Simulation summary

Crystal, Symmetry, Functional, V/N [Å3/atom]
La8Ge5Se, I-4, r2SCAN, 29.1